Simulation summary

Calculations on polar o-ZrO2 with 6.25% of the cations replaced by La and 1.56% of the O sites left vacant as compensation ((111) film, -3% biaxial strain, Zr30La2O63 SQS cell, homogeneous polarization switching via Pbcm with O crossing the cation planes) with r2SCAN+rVV10 (remark: not checked against measurements) yield an energy barrier for polarization reversal of 98.8 meV per formula unit, a relative energy of the reversed state (initial state = 0, dopants not redistributed) of 13.0 meV per formula unit, a half the switched polarization along c of 62.2 μC/cm² and an out-of-plane spontaneous polarisation of 37.6 μC/cm².
With HSE06 on r2SCAN+rVV10 geometries, we obtain for polar orthorhombic (Pca21) HfO2 with Er on 6.25% of the cation sites and compensating vacancies on 1.56% of the O sites ((001) film at -2% biaxial strain, one quasi-random Hf30Er2O63 cell, uniform polarization reversal through the tetragonal structure) (remark: not checked against measurements) an energy barrier for polarization reversal of 56.4 meV per formula unit.
Calculations on wz-GaN:Zn,W with 25% Zn and 8.33% W as percentages of all cation sites (fully relaxed, one Ga32Zn12W4N48 SQS, uniform switching through the layered hexagonal (P6_3/mmc) structure) with HSE06 on r2SCAN+rVV10 geometries (remark: not checked against measurements; an electronic state is unsure; a structure has almost no gap, so the k-mesh may be too coarse) yield an energy barrier for polarization reversal of 346.9 meV per formula unit.
Calculations on wz-GaN:Be,Ti with 8.33% Be and 8.33% Ti as percentages of all cation sites (fully relaxed, one Ga40Be4Ti4N48 SQS, uniform switching through the layered hexagonal (P6_3/mmc) structure) with r2SCAN+rVV10 (remark: not checked against measurements) yield an energy barrier for polarization reversal of 373.2 meV per formula unit, a relative energy of the reversed state (initial state = 0, dopants not redistributed) of -2.1 meV per formula unit and a half the switched polarization along c of 134.3 μC/cm².
With GGA-PBEsol, we obtain for wurtzite ZnO with Na on 8.33% of the cation sites and compensating vacancies on 4.17% of the O sites (stress-free, one quasi-random Zn44Na4O46 cell, uniform polarization reversal through the layered hexagonal structure) (remark: not checked against measurements) an energy barrier for polarization reversal of 95.0 meV per formula unit, a relative energy of the reversed state (initial state = 0, dopants not redistributed) of -4.1 meV per formula unit and a half the switched polarization along c of 79.2 μC/cm².
Calculations on polar orthorhombic (Pca21) Hf0.25Zr0.75O2 with Sc on 12.5% of the cation sites and compensating vacancies on 3.12% of the O sites (stress-free, one quasi-random Zr21Hf7Sc4O62 cell, uniform polarization reversal with the polar and spacer layers swapping roles) with r2SCAN+rVV10 (remark: not checked against measurements) yield an energy barrier for polarization reversal of 31.9 meV per formula unit, a relative energy of the reversed state (initial state = 0, dopants not redistributed) of 26.6 meV per formula unit and a half the switched polarization along c of 39.7 μC/cm².
With HSE06 on r2SCAN+rVV10 geometries, we obtain for wz-GaN:Be,Hf with 25% Be and 25% Hf as percentages of all cation sites (stress-free, single Ga24Be12Hf12N48 special quasirandom structure, lowest-barrier path found without constraints for polarization reversal in 48 formula units) (remark: not checked against measurements) an energy barrier for polarization reversal of 58.0 meV per formula unit.
Calculations on Ca/Nb co-substituted Pca2₁ ZrO2 (Ca on 3.12% of cation sites, Nb on 6.25% of cation sites) (zero external stress, single Zr29Nb2CaO64 SQS cell, concerted ferroelectric switching by O migration across the cation layers via Pbcm) with r2SCAN meta-GGA (remark: not checked against measurements) yield an energy barrier for polarization reversal of 137.3 meV per formula unit, a relative energy of the reversed state (initial state = 0, dopants not redistributed) of -0.6 meV per formula unit and a half the switched polarization along c of 67.9 μC/cm².
Calculations on polar orthorhombic (Pca21) ZrO2 with Si on 3.12% of the cation sites and Sn on 3.12% of the cation sites (stress-free, one quasi-random Zr30SiSnO64 cell, lowest unconstrained path found for polarization reversal in 32 formula units) with GGA-PBEsol (remark: not checked against measurements; the path passes a structure below both polar states) yield an energy barrier for polarization reversal of 5.1 meV per formula unit.
Calculations on polar o-ZrO2 co-doped with cation-site La (6.25%) and anion-site Cl (3.12%) (zero external stress, single Zr30La2O62Cl2 SQS cell, concerted ferroelectric switching by O migration across the cation layers via Pbcm) with r2SCAN+rVV10 (remark: not checked against measurements) yield an energy barrier for polarization reversal of 106.9 meV per formula unit, a relative energy of the reversed state (initial state = 0, dopants not redistributed) of 26.5 meV per formula unit and a half the switched polarization along c of 61.5 μC/cm².
Calculations on Zn/Mo co-substituted Pca2₁ ZrO2 (Zn on 6.25% of cation sites, Mo on 6.25% of cation sites) (zero external stress, single Zr28Zn2Mo2O64 SQS cell, concerted ferroelectric switching by O migration across the cation layers via Pbcm) with GGA-PBEsol (remark: not checked against measurements) yield an energy barrier for polarization reversal of 112.7 meV per formula unit, a relative energy of the reversed state (initial state = 0, dopants not redistributed) of 3.8 meV per formula unit and a half the switched polarization along c of 68.8 μC/cm².
With r2SCAN meta-GGA, we obtain for wz-AlN:Mg,Ti with 16.7% Mg and 16.7% Ti as percentages of all cation sites (uniform switching path through layered-hexagonal, (0001) film, ε_biax = -3%, one quasirandom Al32Mg8Ti8N48 cell) (remark: not checked against measurements) an energy barrier for polarization reversal of 503.5 meV per formula unit, a relative energy of the reversed state (initial state = 0, dopants not redistributed) of -0.6 meV per formula unit and a half the switched polarization along c of 139.9 μC/cm².
Calculations on polar orthorhombic (Pca21) Hf0.25Zr0.75O2 with Ge on 3.12% of the cation sites (stress-free, one quasi-random Zr24Hf7GeO64 cell, uniform polarization reversal with oxygen crossing the cation planes, through Pbcm) with r2SCAN+rVV10 (remark: not checked against measurements) yield an energy barrier for polarization reversal of 142.3 meV per formula unit, a relative energy of the reversed state (initial state = 0, dopants not redistributed) of -0.1 meV per formula unit and a half the switched polarization along c of 71.5 μC/cm².
Calculations on wurtzite ZnO doped with Al (4.17% of cation sites), charge-compensated by cation vacancies (2.08% of cation sites) (fully relaxed, one Zn45Al2O48 SQS, uniform switching through the layered hexagonal (P6_3/mmc) structure) with HSE06 on r2SCAN+rVV10 geometries (remark: not checked against measurements) yield an energy barrier for polarization reversal of 115.6 meV per formula unit.
Calculations on polar orthorhombic (Pca21) ZrO2 with Ta on 6.25% of the cation sites and N on 3.12% of the anion sites (stress-free, one quasi-random Zr30Ta2O62N2 cell, lowest unconstrained path found for polarization reversal in 32 formula units) with r2SCAN meta-GGA (remark: not checked against measurements) yield an energy barrier for polarization reversal of 40.1 meV per formula unit.
With r2SCAN+rVV10, we obtain for Al/W co-substituted Pca2₁ HfO2 (Al on 12.5% of cation sites, W on 6.25% of cation sites) (zero external stress, single Hf26Al4W2O64 SQS cell, concerted ferroelectric switching by O migration across the cation layers via Pbcm) (remark: not checked against measurements) an energy barrier for polarization reversal of 171.3 meV per formula unit, a relative energy of the reversed state (initial state = 0, dopants not redistributed) of 0.3 meV per formula unit and a half the switched polarization along c of 81.6 μC/cm².
With r2SCAN meta-GGA, we obtain for Pca2₁ ZrO2 with 12.5% Ce on the cation sites ((001) thin film, -2% epitaxial strain, one Zr28Ce4O64 SQS supercell, lowest unconstrained path found for ferroelectric switching of 32 f.u.) (remark: not checked against measurements) an energy barrier for polarization reversal of 20.6 meV per formula unit.
With DFT-LDA, we obtain for polar o-HfO2 with 6.25% of the cations replaced by Mg and 3.12% of the O sites left vacant as compensation ((111) thin film, +2% epitaxial strain, one Hf30Mg2O62 SQS supercell, lowest unconstrained path found for ferroelectric switching of 32 f.u.) (remark: not checked against measurements) an energy barrier for polarization reversal of 21.8 meV per formula unit.
Calculations on polar o-ZrO2 with 6.25% of the cations replaced by Er and 1.56% of the O sites left vacant as compensation ((111) thin film, +2% epitaxial strain, one Zr30Er2O63 SQS supercell, lowest unconstrained path found for ferroelectric switching of 32 f.u.) with DFT-LDA (remark: not checked against measurements) yield an energy barrier for polarization reversal of 11.8 meV per formula unit.
With HSE06 on r2SCAN+rVV10 geometries, we obtain for polar orthorhombic (Pca21) Hf0.5Zr0.5O2 with Mg on 3.12% of the cation sites and Ta on 6.25% of the cation sites (stress-free, one quasi-random Zr15Hf14Ta2MgO64 cell, uniform polarization reversal with the polar and spacer layers swapping roles) (remark: not checked against measurements; may be too low, as this method's own top may lie elsewhere; another path to the same state is lower) an energy barrier for polarization reversal of 41.1 meV per formula unit.
Calculations on Sc/Mo co-substituted Pca2₁ ZrO2 (Sc on 6.25% of cation sites, Mo on 3.12% of cation sites) (zero stress, single Zr29Sc2MoO64 SQS, homogeneous polarization switching via the tetragonal phase) with r2SCAN+rVV10 (remark: not checked against measurements) yield an energy barrier for polarization reversal of 33.4 meV per formula unit, a relative energy of the reversed state (initial state = 0, dopants not redistributed) of -0.8 meV per formula unit and a half the switched polarization along c of 53.2 μC/cm².
Calculations on polar o-HfO2 with 6.25% of the cations replaced by La and 1.56% of the O sites left vacant as compensation ((001) film, -1% biaxial strain, Hf30La2O63 SQS cell, homogeneous polarization switching via Pbcm with O crossing the cation planes) with DFT-LDA (remark: not checked against measurements) yield an energy barrier for polarization reversal of 151.6 meV per formula unit, a relative energy of the reversed state (initial state = 0, dopants not redistributed) of 4.6 meV per formula unit and a half the switched polarization along c of 66.2 μC/cm².
Calculations on Lu-doped wurtzite GaN with Lu on 33.3% of cation sites (uniform switching path through layered-hexagonal, (0001) film, ε_biax = +3%, one quasirandom Ga32Lu16N48 cell) with r2SCAN meta-GGA (remark: not checked against measurements) yield an energy barrier for polarization reversal of 218.2 meV per formula unit, a relative energy of the reversed state (initial state = 0, dopants not redistributed) of 1.2 meV per formula unit and a half the switched polarization along c of 95.6 μC/cm².
With GGA-PBEsol, we obtain for polar o-ZrO2 with 6.25% of the cations replaced by Nd and 1.56% of the O sites left vacant as compensation (Zr30Nd2O63 SQS (one configuration), (111) film strained biaxially by 0%, collective polarization reversal with role reversal of polar and spacer layers) (remark: not checked against measurements) an energy barrier for polarization reversal of 32.2 meV per formula unit, a relative energy of the reversed state (initial state = 0, dopants not redistributed) of 21.0 meV per formula unit and a half the switched polarization along c of 46.8 μC/cm².